Calculated properties

At the optB88-vdW//r2SCAN+rVV10 level, the reaction C2F3O2* + H* → CF3COOH at a full inhibitor layer of CF3COOH (bound by CF3COOH + OH* → C2O2F3* + H2O; 0.7 per nm²) on model SiOCH: methylated a-SiO2, 2.8 Si-CH3 nm⁻², 1.4 OH nm⁻² (slab cell with a surface area of 1.45 nm²) (remark: r2SCAN+rVV10 missed its lab check on layers' densities and losses; from a constrained structure, not a true saddle; one patch of a glass that a learned potential made; the products lie above the transition state; the saddle may be that of another motion; the slab may have a lower form) shows an activation energy Ea of 3.81 eV. According to HSE06-D3(BJ)//r2SCAN+rVV10, the reaction AsH3(g) + H* → AsH2* + H2(g) (exchange with a surface group; the two bonds swap partners) at a surface Si atom at a step's edge on H-terminated Si(001)-(2×1) with nonrebonded SB steps (lateral cell area of 4.73 nm²) (remark: not checked against measurements) has an Ea (relative to the adsorbed state) of 2.07 eV, a transition state energy with respect to the isolated reactants of 1.74 eV, a backward barrier from the adsorbed products of 2.23 eV and a ΔE‡_overall, largest rise from any state to a subsequent one, desorption step included of 2.07 eV.